Relaxed structures from a DFT study of interstitial In near the interface of amorphous SiO2 on amorphous InGaZnO4 (model 2)

They can include metastable forms and reference structures, such as a clean host or a free molecule. Learned potentials proposed many of the starting structures, and made any amorphous part.

A periodic cell (Ga20In21O150Si35Zn20, charge +1), relaxed in HSE06:
246
Lattice="11 0 0 0 11 0 0 0 26.7144" pbc="T T T"
O 6.945 1.378 0.112
In 8.342 5.655 0.092
In 10.981 9.027 0.127
O 3.513 9.072 0.098
Zn 8.988 1.129 0.212
O 7.203 3.879 0.54
Zn 10.696 3.477 0.651
O 6.735 6.874 0.725
O 6.796 9.438 0.939
Zn 5.881 0.121 1.008
O 9.726 10.524 0.967
Ga 2.527 10.536 1.098
Zn 2.688 7.591 1.256
O 9.756 7.826 1.338
O 9.466 2.364 1.739
O 3.988 6.274 1.702
O 4.21 0.009 1.807
Zn 2.314 2.566 1.783
O 1.457 9.176 1.807
O 0.962 4.059 2.046
O 1.604 0.852 2.127
O 9.051 5.303 2.07
In 8.494 9.217 2.293
Zn 10.531 0.744 2.445
Zn 10.714 6.523 2.356
In 7.89 3.405 2.617
In 5.748 6.651 2.6
O 1.506 6.837 2.928
O 3.532 3.366 2.954
In 2.871 5.279 3.21
O 6.584 1.994 3.373
O 7.475 7.627 3.456
Ga 4.545 10.262 3.493
O 8.923 10.815 3.528
O 6.756 5.062 3.645
Ga 1.628 8.586 3.652
O 3.521 8.757 3.721
Ga 8.494 5.961 3.823
O 6.347 10.187 3.767
In 0.092 3.633 3.877
Zn 4.793 2.406 4.028
O 0.146 1.646 4.213
Zn 1.895 0.824 4.302
Ga 7.338 0.661 4.444
O 9.143 4.044 4.381
O 4.449 6.273 4.416
O 10.085 6.679 4.399
O 3.846 0.628 4.512
O 0.908 10.011 4.615
O 1.556 4.668 5.083
Zn 6.879 8.676 5.128
Zn 10.069 0.099 5.151
Ga 5.73 5.149 5.337
Ga 3.711 7.722 5.463
O 1.781 7.787 5.539
O 8.614 1.345 5.642
O 4.555 3.669 5.584
O 5.023 9.015 5.967
Ga 2.768 3.641 6.148
In 0.238 6.367 6.128
O 6.633 6.724 6.133
O 8.315 9.565 6.093
O 6.168 0.963 6.243
O 2.324 1.838 6.257
In 9.005 3.244 6.402
O 7.038 4.223 6.408
In 4.314 0.064 6.528
Ga 1.089 9.5 6.47
O 10.995 10.993 6.915
O 3.951 6.686 7.031
O 9.541 5.316 7.078
Zn 7.86 0.391 7.295
Zn 6.156 2.69 7.286
Ga 7.73 5.794 7.324
O 2.694 9.891 7.263
Ga 0.875 1.514 7.411
O 10.86 3.036 7.374
O 10.866 8.338 7.436
Zn 5.545 7.742 7.502
Ga 9.041 8.838 7.578
O 2.807 4.135 7.9
O 8.044 2.277 8.133
O 1.045 6.107 8.168
O 8.207 7.394 8.337
Ga 2.95 5.972 8.371
O 4.403 0.63 8.588
Zn 10.931 4.536 8.614
O 8.367 10.12 8.78
Zn 3.32 2.529 8.888
O 5.398 3.078 9.013
O 1.637 1.482 9.084
O 7.175 5.263 9.065
O 5.415 8.759 9.051
Ga 0.644 7.83 9.231
In 3.536 9.715 9.175
O 2.552 7.749 9.539
Ga 8.598 2.706 9.814
O 4.159 5.776 9.808
Ga 8.688 6.197 9.82
Ga 5.64 4.665 9.921
O 0.488 9.583 10.042
Zn 9.817 10.579 10.025
O 9.483 4.399 10.125
O 9.952 1.514 10.178
O 10.3 7.093 10.228
In 7.014 8.976 10.304
In 5.275 1.36 10.41
Ga 0.679 1.998 10.538
O 3.699 2.649 10.86
O 1.038 3.795 10.897
O 7.352 2.167 11.099
Ga 3.679 7.083 11.136
O 3.467 10.573 11.053
O 7.854 7.15 11.177
O 6.086 10.654 11.291
O 8.705 9.749 11.521
Ga 2.737 3.901 11.69
O 5.919 4.766 11.747
In 1.552 10.115 11.743
Zn 10.573 4.681 11.917
O 5.276 7.877 11.872
O 0.911 1.103 12.114
O 2.985 5.679 12.24
In 9.633 7.962 12.245
O 2.683 8.264 12.269
In 7.622 0.415 12.427
Zn 6.914 3.402 12.673
In 4.371 9.649 12.744
O 10.751 6.322 12.829
In 6.67 6.437 12.769
Zn 1.437 7.059 13.17
O 0.29 9.067 13.298
O 6.203 1.831 13.482
O 2.614 3.429 13.466
O 10.333 3.452 13.614
O 8.069 4.725 13.566
O 8.146 7.588 13.834
O 2.428 10.482 13.793
O 8.933 0.659 13.885
In 0.959 2.12 13.892
O 5.57 10.479 14.168
In 3.469 5.113 14.257
O 5.277 6.244 14.416
Si 1.123 9.86 14.479
Si 9.171 4.078 14.586
Si 5.616 0.986 14.74
O 0.155 0.07 14.999
O 2.168 6.521 15.067
O 4.174 1.564 15.211
Si 9.519 10.946 15.168
Si 8.158 8.091 15.368
O 9.019 9.44 15.388
O 8.323 3.004 15.46
O 4.021 8.253 15.62
O 1.653 2.463 15.737
Si 5.298 7.262 15.71
O 9.868 4.994 15.755
O 6.593 8.18 15.803
O 1.428 8.925 15.755
O 6.595 1.125 16.038
Si 2.517 7.781 16.036
Si 3.186 2.442 16.106
O 3.887 4.018 16.144
O 9.176 0.746 16.521
Si 7.979 1.823 16.496
O 8.794 7.17 16.515
O 5.096 6.25 16.959
Si 9.407 5.804 17.077
Si 4.675 4.763 17.41
O 3.218 1.997 17.649
O 2.544 7.506 17.616
O 5.956 3.922 17.813
O 7.944 2.373 18.016
O 8.32 5.005 17.966
O 10.584 6.2 18.124
O 0.806 0.806 18.372
Si 7.41 3.8 18.515
Si 2.066 1.81 18.745
O 3.687 4.831 18.662
Si 2.601 7.919 19.168
O 9.918 9.802 19.199
O 1.423 3.2 19.25
O 3.02 9.46 19.417
Si 10.902 0.08 19.506
Si 10.882 6.559 19.672
O 1.154 7.548 19.775
O 2.943 1.109 19.922
O 3.665 7.055 20.001
O 7.324 3.827 20.124
Si 3.82 5.463 20.149
O 9.957 1.15 20.293
O 9.724 7.457 20.403
O 0.142 5.168 20.479
Si 9.305 9.014 20.511
Si 2.614 10.635 20.455
Si 1.275 4.01 20.641
O 1.009 10.543 20.592
O 5.258 5.259 20.781
O 7.726 9.081 20.89
O 2.659 4.766 21.022
Si 6.481 4.413 21.371
Si 9.407 0.623 21.723
O 7.794 0.548 21.827
O 0.996 2.889 21.776
O 9.852 9.994 21.77
O 3.234 10.508 21.92
O 5.848 3.211 22.244
Si 7.27 10.026 22.157
O 7.369 5.407 22.252
O 5.685 9.878 22.264
O 10.043 1.527 22.887
Si 4.435 10.589 22.982
In 0.961 8.734 23.059
Si 0.464 2.273 23.159
O 8.789 7.394 23.342
O 4.894 1.064 23.418
O 9.649 5.008 23.414
Si 8.264 5.852 23.511
Si 5.302 2.609 23.617
O 7.886 9.748 23.643
O 1.337 1.18 24.005
O 3.939 3.328 24.176
O 0.48 3.469 24.223
O 0.956 5.989 24.326
O 3.879 9.809 24.272
Si 8.824 8.645 24.364
Si 10.782 4.873 24.529
O 6.452 2.816 24.747
O 3.236 7.299 24.822
O 10.328 9.075 24.785
O 7.561 5.645 24.914
Si 2.086 6.328 25.449
Si 4.021 8.628 25.363
O 5.602 8.319 25.462
Si 1.176 1.256 25.645
Si 3.453 3.468 25.71
O 8.164 8.24 25.786
O 2.77 4.914 25.938
O 10.219 4.877 26.058
O 10.76 1.818 26.169
O 2.355 2.331 26.22
O 1.504 10.785 26.233
Si 6.343 2.843 26.369
O 1.326 7.142 26.608
Si 6.752 8.233 26.567
O 4.739 3.103 26.657

A periodic cell (Ga40In41O300Si70Zn40, charge +3), relaxed in HSE06:
491
Lattice="11 11 0 -11 11 0 0 0 26.7144" pbc="T T T"
In -2.7 5.565 0.027
In 0.055 19.97 0.008
O -7.437 9.045 0.083
In 0.025 9.159 0.132
Zn -2.001 12.261 0.133
O -4.05 12.501 0.101
In -2.639 16.854 0.084
Zn 9.056 12.111 0.191
O 7.033 12.393 0.263
O -3.8 15.01 0.517
Zn -0.258 3.511 0.616
O -3.906 3.923 0.647
Zn -0.319 14.588 0.608
O -4.13 6.955 0.683
O 6.686 7.045 0.678
O 1.964 12.169 0.682
O -4.174 9.493 0.856
O -1.297 10.631 0.923
Zn -5.118 11.162 0.853
O 6.79 9.578 1.037
O 9.845 10.517 0.962
Ga 2.805 10.584 0.981
Ga -8.421 10.534 1.06
Zn 2.69 7.696 1.226
Zn 2.731 18.564 1.177
O -1.207 18.757 1.241
O -1.143 7.981 1.374
Zn 6.118 11.355 1.592
O -1.476 2.404 1.742
Zn 2.377 2.601 1.717
O 3.977 6.385 1.694
O -1.567 13.448 1.721
O 4.056 17.27 1.687
O 1.493 20.174 1.749
O 1.567 9.453 1.81
O -6.727 11.018 1.767
O 1.011 4.129 2.029
O -1.927 5.351 2.035
O 4.256 11.058 2.003
Zn 2.149 13.521 1.977
O 0.951 15.233 1.999
O -9.301 11.875 2.13
O -1.961 16.338 2.065
In 8.594 9.212 2.202
In -2.546 9.253 2.246
Zn -0.181 17.445 2.227
Zn -0.298 6.552 2.32
Zn -0.372 0.749 2.382
In -5.183 6.645 2.54
Zn -0.71 11.793 2.463
In -3.092 3.384 2.616
In 5.767 6.704 2.555
In -3.139 14.478 2.566
O 1.498 6.967 2.853
O -7.451 14.426 2.935
O 1.568 17.86 2.897
In 2.839 5.337 3.148
O 3.442 14.315 3.064
In 2.915 16.291 3.161
O 6.562 12.891 3.289
O -3.502 7.634 3.431
O 7.511 7.672 3.42
O 0.752 12.714 3.385
O -4.383 13.062 3.433
Ga -6.39 10.286 3.451
O -2.056 10.814 3.536
O 8.918 10.807 3.502
O -4.218 5.052 3.636
Ga 1.614 8.67 3.633
Ga 4.513 10.244 3.648
O -4.212 16.123 3.633
Ga 1.684 19.606 3.594
O -7.425 8.791 3.722
In 0.099 3.634 3.82
Ga -2.478 5.956 3.803
O 3.486 8.752 3.783
O -4.591 10.209 3.793
O 6.327 10.212 3.812
In 0.125 14.666 3.814
Ga -2.475 17.04 3.763
Zn -6.208 13.438 3.996
Zn 4.773 13.362 4.071
O 0.183 1.651 4.164
Zn -9.051 11.834 4.26
O -1.845 4.04 4.361
O 4.439 6.27 4.403
O -0.889 6.662 4.396
O -1.799 14.939 4.37
O 4.476 17.271 4.408
O -0.868 17.643 4.361
O -7.085 11.642 4.501
Ga 7.386 11.632 4.472
Ga -3.669 11.724 4.498
O 0.95 21.022 4.571
O 0.86 10.04 4.661
O 3.837 11.606 4.695
Zn 1.87 11.805 4.661
O 1.562 4.692 5.054
Zn -4.091 8.657 5.117
Zn 6.923 8.657 5.106
Zn 10.124 11.124 5.083
O 1.533 15.695 5.082
Zn -1.116 10.675 5.279
Ga -5.255 16.158 5.299
Ga 5.747 16.154 5.328
Ga -7.257 7.727 5.449
Ga 3.69 7.689 5.47
O 1.815 18.802 5.516
O 1.754 7.802 5.559
O 8.666 12.374 5.622
O -6.416 14.667 5.593
O 4.573 14.658 5.602
O -2.275 12.279 5.664
O 5.046 8.975 5.943
O -5.924 9.008 5.981
O -2.535 9.431 6.049
Ga 2.776 3.642 6.1
In 0.247 6.348 6.141
O -4.341 6.728 6.136
O 6.624 6.731 6.121
O 8.324 9.582 6.072
Ga 2.764 14.692 6.128
In 0.268 17.373 6.095
O -8.673 12.844 6.21
O 2.115 12.952 6.221
O -4.765 11.957 6.26
O 6.239 11.968 6.267
In -1.961 3.271 6.405
O -3.939 4.23 6.404
In -2.004 14.251 6.389
O -3.948 15.232 6.377
Ga 1.121 20.504 6.426
Ga 1.125 9.464 6.539
In -6.639 11.045 6.514
In 4.482 10.941 6.633
O -10.981 11 6.869
O 0.021 10.974 6.923
O 3.966 17.692 7.036
O -1.445 5.334 7.099
O 3.929 6.704 7.064
O -1.461 16.345 7.072
O -8.278 9.894 7.243
Ga -3.261 5.798 7.339
O 2.733 9.882 7.3
Zn 7.952 11.431 7.295
Zn -4.876 13.734 7.272
Zn 6.185 13.708 7.297
Ga -3.267 16.811 7.302
Ga 0.893 1.521 7.381
O -0.114 3.055 7.382
Zn -3.109 11.467 7.386
O -0.116 19.342 7.396
Zn -5.438 7.734 7.513
Zn 5.544 7.729 7.512
O -0.108 8.333 7.517
Ga 0.793 12.531 7.483
O -0.219 14.04 7.458
Ga -1.931 19.845 7.542
Ga -1.936 8.81 7.644
O 2.821 4.106 7.864
O 2.829 15.147 7.889
O -2.995 13.323 8.137
O 8.074 13.302 8.147
O 1.067 6.106 8.226
O 1.049 17.11 8.15
O -2.812 18.431 8.323
Ga 2.954 5.911 8.376
O -2.808 7.393 8.383
Ga 2.956 16.987 8.38
O -6.578 11.616 8.582
O 4.411 11.632 8.627
Zn -0.11 15.588 8.62
Zn -0.045 4.522 8.672
O -2.625 10.132 8.777
O 8.413 10.138 8.751
Zn -7.67 13.515 8.878
Zn 3.333 13.548 8.881
O 5.419 8.839 9.003
O -5.596 14.068 9.029
O 5.415 14.078 9.017
O -3.853 16.294 9.039
O -3.84 5.272 9.078
O -5.58 8.736 9.074
O -9.357 12.482 9.062
O 1.665 12.478 9.085
In -7.461 9.696 9.166
In 3.505 9.74 9.243
Ga 0.648 18.832 9.198
Ga 0.64 7.821 9.307
O 2.553 18.734 9.534
O 2.548 7.788 9.654
Ga -2.405 2.708 9.849
O 4.111 5.736 9.842
Ga -2.402 13.71 9.818
Ga -2.324 17.2 9.804
Ga -2.337 6.19 9.866
Ga -5.367 15.668 9.919
Ga 5.635 15.661 9.937
O 4.127 16.746 9.854
Zn 9.843 10.597 10.021
O 0.504 20.592 9.982
O 0.479 9.57 10.125
Zn -1.184 10.579 10.07
O -1.032 12.516 10.059
O -1.54 15.407 10.147
O -1.038 1.529 10.192
O -1.535 4.404 10.159
In 7.072 8.998 10.204
O -0.711 18.105 10.191
O -0.73 7.093 10.274
In -4.021 8.963 10.363
In -5.745 12.342 10.429
In 5.291 12.381 10.435
Ga 0.697 2.009 10.525
Ga 0.673 13.015 10.512
O 3.701 13.649 10.843
O 1.036 3.825 10.851
O -7.312 13.656 10.861
O 1.055 14.796 10.906
O -7.525 10.532 11.058
O 3.43 10.608 11.119
O -3.597 13.128 11.14
O 7.336 13.142 11.131
O -3.163 18.172 11.137
O -3.169 7.145 11.237
Ga 3.598 7.096 11.17
Ga 3.66 18.046 11.187
O -4.928 10.649 11.319
O 6.081 10.625 11.287
O 8.702 9.762 11.487
O -2.307 9.765 11.57
Ga 2.728 3.932 11.675
In -9.459 10.106 11.701
Ga 2.757 14.898 11.699
O -5.025 15.745 11.738
O 5.236 7.831 11.802
In 1.521 10.132 11.846
O 5.93 15.737 11.757
Zn -0.417 4.684 11.943
O -5.751 7.853 11.937
Zn -0.419 15.627 11.962
O 0.96 1.113 12.092
O 0.766 12.085 12.065
In -1.357 18.957 12.204
O 2.927 5.717 12.262
In -1.406 7.946 12.303
O 2.982 16.638 12.329
O 2.633 19.222 12.274
O 2.687 8.352 12.436
In 7.609 11.39 12.442
In -3.413 11.385 12.495
In 4.487 9.62 12.648
Zn -4.024 14.395 12.683
Zn 6.854 14.359 12.742
In -4.354 17.449 12.721
In -4.37 6.394 12.824
In -6.7 9.61 12.812
O -0.263 17.305 12.814
O -0.245 6.333 12.863
Zn 1.46 17.936 13.168
O 0.229 20.126 13.188
Zn 1.407 7.114 13.3
O 2.591 3.462 13.447
O 0.199 9.076 13.399
O 2.726 14.296 13.447
O -4.774 12.837 13.51
O 6.054 12.81 13.52
O -0.688 3.391 13.559
O -2.953 4.667 13.603
O -0.524 14.376 13.638
O -2.846 15.602 13.653
O -8.59 10.44 13.785
O -2.872 18.563 13.757
In 0.974 2.106 13.888
O -2.918 7.576 13.921
O 2.064 10.827 13.934
O 8.91 11.708 13.885
In 1.15 12.965 13.886
O 5.52 10.433 14.172
O -5.497 10.496 14.204
In 3.439 5.132 14.279
O -2.491 11.291 14.274
O 5.274 6.25 14.374
In 3.415 15.941 14.399
Si 1.071 20.824 14.414
O -5.783 6.103 14.462
Si -1.817 4.006 14.581
Si 0.942 9.907 14.608
Si -1.691 14.972 14.615
Si -5.429 12.007 14.743
Si 5.548 11.925 14.797
O -10.848 11.066 14.956
O 2.185 6.55 15.147
Si 9.516 10.948 15.138
O 2.094 17.378 15.106
O -6.855 12.631 15.172
O 9.018 9.434 15.264
O -0.133 10.91 15.304
Si -2.82 19.072 15.291
Si -1.706 10.65 15.449
O -2.408 13.749 15.447
O -2.636 2.963 15.523
Si -2.992 7.87 15.508
O -7.104 8.18 15.521
O 4.134 12.367 15.478
O 4.054 8.294 15.552
O 1.298 19.8 15.63
O 1.642 2.493 15.734
O -1.017 4.924 15.677
Si -5.862 7.161 15.721
Si 5.311 7.282 15.66
O 6.63 8.164 15.761
O 1.462 8.95 15.778
O -2.088 9.164 15.841
O 1.642 13.397 15.784
O -1.085 15.893 15.823
O -4.56 8.063 15.872
O 6.623 12.037 16.007
Si 2.405 18.702 16.011
Si 2.577 7.84 16.072
O -4.484 12.184 16.088
Si -7.831 13.477 16.121
O 3.858 4.058 16.162
O 3.853 14.795 16.327
Si 3.104 13.236 16.36
O -2.118 18.154 16.384
O 9.187 11.69 16.523
Si 7.974 12.75 16.518
Si -3.113 12.854 16.54
O -2.513 6.768 16.556
O 5.08 6.292 16.914
O -2.027 11.549 16.915
O 4.769 17.19 16.962
Si -1.485 5.636 17.05
Si -1.553 16.825 17.064
Si 4.63 4.836 17.422
Si 4.761 15.647 17.429
O 6.267 15.145 17.467
O -7.74 13.003 17.643
O 2.429 18.557 17.596
O 2.679 7.682 17.656
O -5.086 15.004 17.844
O -0.293 6.283 17.936
O 2.894 12.7 17.886
O -2.717 16.109 17.935
O 0.345 11.773 18.033
O -3.105 13.509 17.988
O -2.248 4.678 18.091
O 7.821 13.23 18.054
O -0.415 17.272 18.121
O -10.15 11.829 18.343
Si -1.14 11.308 18.414
Si -3.501 3.751 18.455
Si -3.628 14.938 18.531
O 3.653 4.962 18.668
O -1.498 9.76 18.747
Si 1.546 12.609 18.801
Si -8.87 12.776 18.766
O 4.059 15.449 18.836
Si 2.619 8.018 19.232
O 1.086 14.104 19.227
Si 2.632 18.833 19.172
O -1.097 20.884 19.184
O 1.541 3.186 19.277
Si -0.054 0.109 19.491
Si -0.085 6.568 19.527
O -7.884 9.336 19.504
O 2.877 9.563 19.59
O 1.176 7.53 19.723
O -1.596 12.197 19.678
Si -0.142 17.606 19.694
O 3.765 17.87 19.778
O 1.227 18.443 19.845
O -7.989 12.008 19.887
O -3.87 3.936 19.995
O 3.714 7.17 20.044
O -1.295 7.49 20.123
O -3.66 14.926 20.132
Si 3.819 5.574 20.17
Si -1.78 9.017 20.209
O 1.776 11.8 20.17
Si 3.85 16.322 20.187
O -0.908 1.244 20.294
O 0.128 5.166 20.326
O -0.032 16.168 20.444
O -1.26 18.553 20.39
O -9.954 10.475 20.509
Si -8.357 10.551 20.473
Si -1.649 20.115 20.543
Si 1.3 4.064 20.608
Si 1.102 15.021 20.576
O 5.259 5.317 20.779
O -3.305 8.984 20.786
Si 2.472 10.51 20.847
O 2.504 15.763 20.832
O 7.778 9.185 20.948
O 2.636 4.892 21.018
O -1.111 10.145 21.227
Si -1.794 11.657 21.2
O 5.093 16.153 21.162
Si 6.497 15.415 21.395
Si -4.517 15.49 21.394
O -3.372 11.481 21.5
O 3.692 11.135 21.703
Si 9.495 11.719 21.713
O 1.041 2.998 21.79
O 9.913 10.107 21.757
O 7.873 11.679 21.757
O 0.931 14.05 21.844
O 1.556 9.671 21.862
O -7.764 10.5 21.95
Si -3.771 9.98 22.003
O -3.553 5.456 22.151
Si 7.412 10.168 22.218
O -5.152 14.259 22.22
O -5.324 9.8 22.289
O -1.14 12.58 22.313
O 6.237 14.097 22.282
O -3.624 16.45 22.292
O 5.84 9.936 22.435
O -0.9 1.635 22.891
Si -6.554 10.593 22.983
Si 4.611 10.796 22.969
Si 0.115 13.331 23.01
Si 0.519 2.364 23.167
O -2.195 7.422 23.243
O -2.643 18.704 23.324
O -1.331 5.034 23.408
Si -2.709 5.887 23.445
O -2.959 9.838 23.418
O -6.045 12.079 23.36
O -1.269 16.639 23.439
Si -2.813 17.107 23.524
Si -5.695 13.633 23.585
In 0.967 10.105 23.68
O 8.089 10.111 23.716
O 5.12 12.136 23.688
Si 5.615 13.676 23.685
O 0.887 12.187 23.888
O -9.581 12.294 24.007
O 3.745 9.919 24.069
O -7.066 14.342 24.148
O -0.332 14.404 24.08
O 4.337 14.598 24.074
O 0.541 3.559 24.246
Si -2.135 8.697 24.203
O 0.932 6.107 24.318
O -7.054 9.888 24.331
O 1.159 16.627 24.321
Si -2.159 19.836 24.382
Si -0.193 4.948 24.519
Si -0.303 15.954 24.496
O -0.615 9.132 24.617
O 3.243 7.439 24.746
O -4.553 13.883 24.72
O -3.436 5.728 24.848
O 3.263 18.319 24.751
O -0.625 19.986 24.788
O 6.726 13.859 24.862
O -3.454 16.749 24.933
Si 4.028 8.784 25.215
Si -6.957 8.626 25.32
Si 2.098 6.46 25.38
O -5.364 8.305 25.415
O 5.607 8.58 25.416
O 2.349 13.493 25.402
Si 2.197 17.258 25.386
Si 3.589 14.512 25.511
Si 1.238 1.318 25.631
Si 3.46 3.577 25.672
O -2.774 8.405 25.664
O 1.318 10.618 25.698
O 8.139 8.484 25.824
Si 1.246 12.325 25.797
O 2.804 5.048 25.863
O 3.04 15.964 25.961
O -0.771 4.93 26.054
O -0.804 16.005 26.058
O -0.191 1.85 26.176
O 2.368 2.454 26.244
O -9.399 10.864 26.219
O -0.202 12.918 26.227
Si -4.652 13.971 26.339
Si 6.372 13.791 26.44
Si -4.175 8.284 26.47
O 1.39 18.059 26.542
O 1.37 7.3 26.56
Si 6.723 8.457 26.575
O 4.735 13.919 26.559
O -6.253 14.243 26.633
O 3.51 9.218 26.68
